{"compound": "low-density amorphous InGaZnO₄ (5.24 g/cm³)", "system": "In atom (neighbours O at 2.16, 2.21, 2.30, 2.30 and 2.46 Å; nearest metal Zn at 3.11 Å; 2.21 Å from the defect) with the most spin in its sphere at an O vacancy (charge +1; the missing O was bonded to 1 In and 2 Zn; nearest metals Zn at 2.1 Å, Zn at 2.2 Å, In at 2.2 Å, Zn at 3.5 Å and In at 5.0 Å)", "method": "LAK on r²SCAN geometries", "remark": "not checked against measurements; a learned potential made the glass; the isotropic part lacks core polarization; this form is never the stable one in HSE06", "isotropic ¹¹⁵In hyperfine coupling [MHz]": 3733, "principal ¹¹⁵In hyperfine value (smallest in size) [MHz]": 3666, "principal ¹¹⁵In hyperfine value (middle in size) [MHz]": 3673, "principal ¹¹⁵In hyperfine value (largest in size) [MHz]": 3861}